Simulation summary

formula & symmetry & case & functional & remark & surface energy [J/m2] & experimental value \\
\hline
AgTlK$_{4}$S$_{4}$ & I222, no. 23 & (010) face & r2SCAN & - & 0.23 & - \\
Co$_{4}$Mn$_{3}$Ge$_{6}$ & Cmm2, no. 35 & (010) face & r2SCAN & - & 1.45 & - \\
MnMo$_{3}$ & Fm$\bar{3}$m, no. 225 & (221) face & r2SCAN & - & 2.80 & - \\
CoRe$_{3}$ & Pm$\bar{3}$n, no. 223 & (221) face, NM calculation & PBEsol & - & 3.33 & - \\
Ni$_{9}$Ge & P4/mmm, no. 123 & (001) face & r2SCAN & - & 2.11 & - \\
AgK$_{5}$O$_{2}$S & P4/mmm, no. 123 & (100) face & r2SCAN+rVV10 & - & 0.34 & - \\
Zr$_{2}$MgYSrN$_{5}$ & R3m, no. 160 & (10$\bar{1}$7) face & r2SCAN & may be polar & 1.35 & - \\
Nb$_{3}$TaTiTe$_{2}$Se$_{6}$ & P6$_{3}$/mmc, no. 194 & (0001) face & PBEsol & - & 0.69 & - \\
cubic WNaO$_{3}$ & - & (310) face & r2SCAN & - & 1.24 & - \\
anti-K2NiF4-type Ba$_{4}$As$_{2}$O & - & (101) face & r2SCAN+rVV10 & - & 0.57 & - \\
TiO$_{2}$-II & Pbcn, no. 60 & (120) face & r2SCAN & - & 1.17 & TiO2 (rutile, P42/mnm): mean surface energy 2.2 J/m² (surface enthalpy) \\
AlCuSi$_{2}$N$_{4}$ & I$\bar{4}$, no. 82 & (103) face & r2SCAN & may be polar & 2.74 & - \\
GaPd$_{4}$Ni$_{3}$ & Im$\bar{3}$m, no. 229 & (321) face, NM calculation & PBEsol & - & 1.97 & - \\
ordered Ba$_{0.5}$Sr$_{0.5}$Ge$_{2}$ & P$\bar{3}$m1, no. 164 & (01$\bar{1}$3) face & r2SCAN & - & 0.64 & - \\
Fe$_{4}$MgP$_{2}$ & Pnnm, no. 58 & (110) face & r2SCAN & - & 1.62 & - \\
ordered HfTe$_{0.5}$Se$_{0.5}$ & P$\bar{6}$m2, no. 187 & (11$\bar{2}$1) face & r2SCAN & - & 1.29 & - \\
Hf2Ta2B2C3 & P-3m1 & (01-12) surface & r2SCAN & - & 2.42 & - \\
Sn$_{2}$InV$_{9}$ & P$\bar{3}$c1, no. 165 & (10$\bar{1}$4) face & PBEsol & - & 2.08 & - \\
LiSiB$_{6}$ & Cmce, no. 64 & (120) face & r2SCAN & - & 2.57 & - \\
W$_{3}$Ta$_{4}$Ti$_{3}$B$_{8}$C$_{4}$N$_{2}$ & P$\bar{6}$m2, no. 187 & (10$\bar{1}$7) face & r2SCAN & - & 3.19 & - \\
Li3LaAs2 & P63mc & (10-10) surface & r2SCAN & - & 0.65 & - \\
AgGaTeS & Cc & (221) surface & r2SCAN+rVV10 & - & 0.49 & - \\
SrFe2S4 & I422 & (310) surface & r2SCAN & may be polar & 0.49 & - \\
W$_{2}$PdBeO$_{8}$ & P4$_{2}$/m, no. 84 & (100) face & r2SCAN & may be polar & 0.52 & - \\